Within r²SCAN+rVV10, a free-standing (001) slab of tetragonal (P42/nmc) ZrO2 with 6 cation layers (each surface loses 1 O per 26 Å² cell and gains 2 F per O lost, hkl referred to a 3.6 × 3.6 × 5.2 Å cell) (remark: not checked against measurements; the film left that phase as it relaxed, and what it became depends on the search) is found to have a surface relaxation of the metal-layer spacing d_1,2 compared with the bulk crystal (first layer outermost, mean of both surfaces) of 3.1 %, a surface relaxation of the metal-layer spacing d_2,3 compared with the bulk crystal (first layer outermost, mean of both surfaces) of 3.1 % and a surface relaxation of the metal-layer spacing d_3,4 compared with the bulk crystal (first layer outermost, mean of both surfaces) of 3.1 %.
a freestanding rutile-type SnO2 (P42/mnm) nanosheet with (110) faces and a thickness of 4 cation layers (1 O per face swapped for 2 F each, both faces, 2×1 cell of area 43 Å²) was studied in r²SCAN+rVV10 (remark: not checked against measurements), where its surface relaxation of the metal-layer spacing d_1,2 compared with the bulk crystal (first layer outermost, mean of both surfaces) equals 0.5 % and its surface relaxation of the metal-layer spacing d_2,3 compared with the bulk crystal (first layer outermost, mean of both surfaces) equals 0.0 %.
Within r²SCAN+rVV10, a free-standing (111) film of 5 cation layers cut from cubic (Fm-3m) HfO2 (with 2 × (O replaced by 2 F) on each face per 44 Å² cell) (remark: not checked against measurements; the film left that phase as it relaxed, and what it became depends on the search) is found to have a surface relaxation of the metal-layer spacing d_1,2 compared with the bulk crystal (first layer outermost, mean of both surfaces) of 7.5 % and a surface relaxation of the metal-layer spacing d_2,3 compared with the bulk crystal (first layer outermost, mean of both surfaces) of 7.3 %.
Within r²SCAN+rVV10, an unsupported (001) nanosheet comprising 6 cationic layers of m-Hf0.5Zr0.5O2 (P21/c) (Hf/Zr alternating plane by plane, after adsorption of 2 HF per side per 27 Å² cell) (remark: not checked against measurements; sensitive to the arrangement of H) is found to have a cation interlayer relaxation Δd_1,2 vs. bulk (counted from the higher-E_vac surface) of 0.6 %, a cation interlayer relaxation Δd_2,3 vs. bulk (counted from the higher-E_vac surface) of 0.0 %, a cation interlayer relaxation Δd_3,4 vs. bulk (counted from the higher-E_vac surface) of 0.0 %, a cation interlayer relaxation Δd_4,5 vs. bulk (counted from the higher-E_vac surface) of -0.2 % and a cation interlayer relaxation Δd_5,6 vs. bulk (counted from the higher-E_vac surface) of 1.1 %.
a free-standing (100) film of 8 cation layers cut from rock salt (Fm-3m) ZnO (2×2 cell, with 2 HF taken up on each face per 36 Å² cell) was studied in r²SCAN+rVV10 (remark: not checked against measurements), where its surface relaxation of the metal-layer spacing d_1,2 compared with the bulk crystal (first layer outermost, mean of both surfaces) equals 26.1 %, its surface relaxation of the metal-layer spacing d_2,3 compared with the bulk crystal (first layer outermost, mean of both surfaces) equals 0.3 %, its surface relaxation of the metal-layer spacing d_3,4 compared with the bulk crystal (first layer outermost, mean of both surfaces) equals -0.1 % and its surface relaxation of the metal-layer spacing d_4,5 compared with the bulk crystal (first layer outermost, mean of both surfaces) equals 0.1 %.